Q: What does PBEsol give for NaK2I3 (I4/mmm)?
A: The lowest zone-center optical phonon frequency (negative if imaginary) is 25.93 cm^-1, the ε_∞ (isotropic average) is 3.104, the orientationally averaged refractive index in the long-wavelength limit is 1.762 and the birefringence Δn (n_e − n_o) is -0.002.

Q: What does HSE06 give for BaVN3 (Cmcm) (8 GPa) (remark: doubtful)?
A: The computed electronic band gap is 0.35 eV.

Q: What does PBEsol give for 2H-Ge (uniaxial strain ∥ [1-100]: -2%)?
A: The lowest zone-center optical phonon frequency (negative if imaginary) is 49.16 cm^-1.

Q: What does MACE-MPA-0 (machine-learned potential) give for LaFe2C2 (I4/mmm) (+4.5% biaxial strain in the (001) plane, other dimensions held)?
A: The strain energy per atom is 47.01 meV per atom and the mean in-plane stress σ_∥ (positive = tensile) is 13.12 GPa.

Q: What does r2SCAN give for Zr4NiCu (P4/mmm)?
A: The E_form is -0.20 eV/atom.

Q: What does PET-MAD-S 1.6+D3(BJ) (machine-learned potential) give for Fr3HBrCl (C2/m)?
A: The atomic volume is 40.3 Å³ per atom.

Q: What does PBEsol give for RbFeSe2 (I-4m2) (remark: not the ground state)?
A: The compression modulus is 31 GPa.

Task: estimate the SevenNet-l3i5 (machine-learned potential) result for LaHf3 (P-6m2).
Answer: E_form 0.11 eV/atom

Task: estimate the MACE-MPA-0 (machine-learned potential) result for RhNiZn2 (P4/mmm).
Answer: lowest zone-center optical phonon frequency (negative if imaginary) 82.64 cm^-1

Task: estimate the r2SCAN result for Zr4CoPd (P4/mmm).
Answer: E_form -0.35 eV/atom

Task: estimate the N12 result for HfZrIn (I4mm).
Answer: atomic volume 21.8 Å³ per atom

Task: estimate the PET-MAD-S 1.6 (machine-learned potential) result for LaCuSe2 (R-3m).
Answer: lowest zone-center optical phonon frequency (negative if imaginary) 46.32 cm^-1